At the r2SCAN+rVV10+SOC level, a (001)-oriented surface of hafnium titanium nitride Hf2Ti2N3 (C2/m) (10.1 Å thick) shows a density of states within about 0.2 eV of the Fermi level of 0.479 states/eV per atom. At the GGA-PBEsol level, a (100)-oriented surface of plutonium osmium silicide PuOs2Si2 (I4/mmm) (8.2 Å thick) shows a net moment of 1.0 μB per atom. At the SevenNet-0 (machine-learned potential) level, a (111)-oriented surface of intermetallic AuAg3In8 (Pm-3m) (7.6 Å thick) shows a surface energy of 0.4 J/m². According to HISS, the (001) surface of Pd2Ni (Immm) (12.2 Å film) (remark: doubtful: it includes the strain energy of another functional's geometry) has a surface energy of 1.0 J/m². According to GGA-PBEsol, a (0001)-oriented surface of C40 TaGe2 (4.5 Å thick) has a work function of 4.4 eV. At the r²SCAN level, the cesium magnesium thallium telluride CsMgTlTe2 (C2/m) shows a calculated band gap of 1.7 eV. At the LDA level, Sr2TiRuO6 (Fm-3m) (remark: doubtful) shows a density of states within about 0.4 eV of the Fermi level of 0.497 states/eV per atom. According to BLYP, a (100)-oriented surface of intermetallic TaIr (Pmma) (13.7 Å thick) has a work function of 3.6 eV. According to HISS, the (11-20) surface of NaGeP (P63mc) (5.4 Å film) has a calculated band gap of 1.6 eV. At the r2SCAN+D3(BJ) level, a gold dopant on a titanium site (Au_Ti) in 1T-TiS2 (1 of 9 replaced) shows a calculated gap between filled and empty levels of 0.000 eV. At the GGA-PBEsol level, BaMgAl2Si (Imm2) shows an energy of formation of -0.3 eV per atom. At the r²SCAN level, a germanium dopant on a silicon site (Ge_Si) in niobium copper silicide Nb5Cu4Si4 (I4/m) (1 of 12 replaced) shows a lattice constant a of 10.19 Å, a lattice constant c of 3.599 Å, a mean distance from the doped site to its 9 nearest neighbours of 2.589 Å and a change in volume per atom of 0.404 %. At the HSE06 level, intermetallic Eu2Zn3In (Cm) shows a net moment of 2.4 μB per atom. At the HSE06 level, neutral oxygen at an interstitial site (O_i) in sodium palladium hydride Na2PdH4 (I4/mmm) (28-atom supercell, referenced to the pure elements) (remark: doubtful: it includes the strain energy of another functional's geometry) shows a defect formation energy of -2.5 eV. At the PET-MAD-S 1.6 (machine-learned potential) level, Mg3ZnS3Te (Pm) shows an elastic Debye temperature of 286.5 K. At the r2SCAN+SOC level, Ag2Cu3 (R-3m) shows a density of states within about 0.2 eV of the Fermi level of 0.279 states/eV per atom. According to r²SCAN, neutral ruthenium on the silver site (Ru_Ag) in intermetallic Nb2MoRu4Ag (P4/mmm) (32-atom simulation cell) has a density of states within about 0.4 eV of the Fermi level of 0.881 states/eV per atom. According to r²SCAN, the cesium iridium palladium oxide Cs2IrPdO6 (P-3m1) (remark: not the ground state) has a largest spin moment on one atom of 1.240 μB. According to LDA, the (110) surface of Ag2PbBr4 (C2/m) (12.7 Å film) (remark: doubtful: it includes the strain energy of another functional's geometry) has a surface energy of 0.2 J/m². At the GGA-PBEsol level, a (110)-oriented surface of intermetallic W5RuPt4 (P4/mmm) (7.7 Å thick) shows a density of states within about 0.2 eV of the Fermi level of 0.780 states/eV per atom. At the GGA-PBEsol level, the (11-20) surface of InGa3P3Sb (P3m1) (8.1 Å film) shows an ionization potential of 5.1 eV. According to HSE06, a neutral vacant oxygen site (Va_O) (4-fold site) in sodium uranium oxide NaUO4 (R-3m) (24-atom simulation cell) (remark: doubtful) has a density of states within about 0.4 eV of the Fermi level of 0.049 states/eV per atom and a spin polarisation near the Fermi level of -95.79 %. According to HISS, a (001)-oriented surface of scandium bismuth oxide ScBiO4 (P2/c) (10.6 Å thick) has an ionization potential of 8.7 eV. At the PBEsol+D3(BJ) level, a (100)-oriented surface of LiNa2PSe4 (I-4) (3.6 Å thick) shows a calculated band gap of 2.1 eV.